Computed values

Within DFT-r2SCAN, LaZnO2 (space group No. 11) is found to have a density of 6.71 g/cm³, an energy above competing phases of 73 meV/atom, a cohesive energy of 5.41 eV/atom and a states at Fermi level of 0.02 per eV per atom.

ZrNb2O7 (space group No. 47) was studied in r²SCAN+rVV10, where its density equals 5.27 g/cm³, its energy above competing phases equals 190 meV/atom and its cohesive energy equals 6.95 eV/atom.

Within DFT-r2SCAN, Y6Fe3Ni (space group R-3m) is found to have a density of 4.95 g/cm³, an energy above competing phases of 144 meV/atom, a cohesive energy of 4.28 eV/atom and a states at Fermi level of 0.97 per eV per atom.

LiMnAs (space group No. 129) was studied in DFT-r2SCAN, where its density equals 4.35 g/cm³, its energy above competing phases equals -58 meV/atom and its cohesive energy equals 3.27 eV/atom. Experimentally, it has a density of 4.02 g/cm³ (LiMnP type, measured density).

RaSiF6 (space group No. 216) was studied in DFT-r2SCAN, where its density equals 4.48 g/cm³, its energy above competing phases equals 47 meV/atom and its cohesive energy equals 5.20 eV/atom.

Mg2Ni6Ga5 (space group No. 200) was studied in DFT-r2SCAN, where its density equals 7.28 g/cm³, its energy above competing phases equals 22 meV/atom, its cohesive energy equals 3.86 eV/atom and its states at Fermi level equals 0.49 per eV per atom.

Within DFT-r2SCAN, thortveitite-type lutetium pyrosilicate is found to have a density of 6.24 g/cm³, an energy above competing phases of -20 meV/atom and a cohesive energy of 6.93 eV/atom. Experimentally, Lu2Si2O7 (C2/m) has a density of 6.23 g/cm³ (thortveitite type, monoclinic).

Within r²SCAN+U, Cu6ThO8 (space group Fm-3m) is found to have a density of 5.88 g/cm³ and an energy above competing phases of 120 meV/atom.

Within DFT-r2SCAN, Nb3Ag5 (space group No. 129) is found to have a density of 9.63 g/cm³, an energy above competing phases of 29 meV/atom, a cohesive energy of 4.18 eV/atom and a states at Fermi level of 0.67 per eV per atom.

Within DFT-r2SCAN, SrCoSc2S6 (space group Cm) is found to have a density of 3.59 g/cm³, an energy above competing phases of 84 meV/atom, a cohesive energy of 4.90 eV/atom and a states at Fermi level of 0.07 per eV per atom.

LiFe3Pd4Al8 (space group No. 166) was studied in DFT-r2SCAN, where its density equals 6.31 g/cm³, its energy above competing phases equals 38 meV/atom, its cohesive energy equals 4.36 eV/atom and its states at Fermi level equals 0.38 per eV per atom.

Within r²SCAN+U, V2SiO6 (space group C2/m) is found to have a density of 3.55 g/cm³ and an energy above competing phases of 92 meV/atom.

Zr21S8 (space group No. 87) was studied in DFT-r2SCAN, where its density equals 6.41 g/cm³, its cohesive energy equals 5.89 eV/atom and its states at Fermi level equals 0.826 per eV per atom.

Ba2CuTaTe5 (space group P1) was studied in DFT-r2SCAN, where its density equals 5.69 g/cm³, its energy above competing phases equals 90 meV/atom and its cohesive energy equals 4.08 eV/atom.

Within DFT-r2SCAN, Ca2ZrO3 (space group No. 6) is found to have a density of 4.28 g/cm³, an energy above competing phases of 43 meV/atom, a cohesive energy of 6.14 eV/atom and a states at Fermi level of 0.06 per eV per atom.

Ca2Mg2Cd2NiO7 (space group R-3m) was studied in DFT-r2SCAN, where its density equals 5.39 g/cm³, its energy above competing phases equals 96 meV/atom and its cohesive energy equals 4.66 eV/atom.

Within r²SCAN+rVV10, MgSn3Te4 (space group No. 221) is found to have a density of 6.08 g/cm³, an energy above competing phases of 35 meV/atom, a cohesive energy of 3.21 eV/atom and a states at Fermi level of 0.01 per eV per atom.

BaCoGaN2 (space group No. 4) was studied in DFT-r2SCAN, where its density equals 5.55 g/cm³, its energy above competing phases equals 102 meV/atom and its cohesive energy equals 4.33 eV/atom.

Within DFT-r2SCAN, YFe5O8 (space group No. 216) is found to have a density of 5.17 g/cm³, an energy above competing phases of 119 meV/atom, a cohesive energy of 5.50 eV/atom and a states at Fermi level of 0.51 per eV per atom.

Mg7Zn2Fe21O39N (space group No. 8) was studied in DFT-r2SCAN, where its density equals 4.70 g/cm³, its energy above competing phases equals 58 meV/atom and its cohesive energy equals 5.13 eV/atom.

Within r²SCAN+rVV10, RuP (space group Pnma) is found to have a density of 8.20 g/cm³, an energy above competing phases of -32 meV/atom, a cohesive energy of 5.76 eV/atom and a states at Fermi level of 0.19 per eV per atom. Measurements on it find a density of 8.194 g/cm³ (x-ray).

Within r²SCAN+rVV10, Ga3Br5 (space group I41/acd) is found to have a density of 4.19 g/cm³, an energy above competing phases of -24 meV/atom and a cohesive energy of 2.87 eV/atom.

Within DFT-r2SCAN, MnCuGe (space group No. 216) is found to have a density of 6.74 g/cm³, an energy above competing phases of 41 meV/atom, a cohesive energy of 3.75 eV/atom and a states at Fermi level of 0.22 per eV per atom.

Within DFT-r2SCAN, CrGe4 (space group No. 229) is found to have a density of 6.08 g/cm³, an energy above competing phases of 287 meV/atom, a cohesive energy of 3.52 eV/atom and a states at Fermi level of 0.49 per eV per atom.

Within DFT-r2SCAN, Ba3BiSnO4 (space group No. 63) is found to have a density of 6.86 g/cm³, an energy above competing phases of 73 meV/atom, a cohesive energy of 4.77 eV/atom and a states at Fermi level of 0.13 per eV per atom.

Ti2B2C (space group P63/mmc) was studied in DFT-r2SCAN, where its density equals 4.67 g/cm³, its energy above competing phases equals 16 meV/atom, its cohesive energy equals 6.92 eV/atom and its states at Fermi level equals 0.11 per eV per atom.

MgSb2SiTe6 (space group No. 62) was studied in r²SCAN+rVV10, where its density equals 5.18 g/cm³, its energy above competing phases equals 96 meV/atom and its cohesive energy equals 2.94 eV/atom.

Bi5Fe3O12 (space group P1) was studied in r²SCAN+rVV10, where its density equals 7.78 g/cm³ and its cohesive energy equals 4.49 eV/atom.

LiMn2Fe3O8 (space group No. 96) was studied in r²SCAN+U, where its density equals 4.72 g/cm³ and its energy above competing phases equals 12 meV/atom.

Within DFT-HSE06, Hf4Zr3GeO16 (space group P-4m2) is found to have a density of 8.37 g/cm³.

Within DFT-r2SCAN, Ti2FeB6 (space group No. 191) is found to have a density of 4.89 g/cm³, an energy above competing phases of 59 meV/atom, a cohesive energy of 6.43 eV/atom and a states at Fermi level of 0.25 per eV per atom.

InNbRuS5 (space group No. 1) was studied in r²SCAN+rVV10, where its density equals 4.93 g/cm³, its cohesive energy equals 4.77 eV/atom and its states at Fermi level equals 0.175 per eV per atom.